DFT results

[r2SCAN] BeHgZnS3 (space group Imm2), biaxially strained by -0.75% in the (100) plane: wavenumber of the lowest-lying optical phonon at the Brillouin zone centre (negative if imaginary) = 33.06 1/cm, direction-averaged optical dielectric constant = 6.247, directionally averaged long-wavelength refractive index = 2.499
[SevenNet-l3i5 (machine-learned potential)] HfTaW2C4 (space group Cmmm): wavenumber of the lowest-lying optical phonon at the Brillouin zone centre (negative if imaginary) = -83.51 1/cm